Computed values

With DFT-HSE06, we obtain for Hf₂Li₆O₇ [No. 15] a computed largest spacing between adjacent energy levels near the Fermi level of 5.971 eV and a computed HOMO-LUMO gap of 5.971 eV. Calculations on ferroelectric lithium tantalate [No. 161] with DFT-PBE yield a computed largest spacing between adjacent energy levels near the Fermi level of 3.729 eV and a computed HOMO-LUMO gap of 3.729 eV. When LiTaO3 (R3c) is measured, the band gap is 4.7 eV. Calculations on SnCd₄SiO₈ [No. 216] with revPBE (remark: doubtful: the k-points may have missed a band edge, or a crossing of bands) yield a computed largest spacing between adjacent energy levels near the Fermi level of 0.564 eV. Calculations on α-beryllium oxide (with +2.4% equibiaxial strain applied parallel to (0001)) with HSE06@PBE yield a computed largest spacing between adjacent energy levels near the Fermi level of 8.781 eV and a computed HOMO-LUMO gap of 8.781 eV. In experiments on unstrained BeO (P63mc), the band gap is 10.6 eV.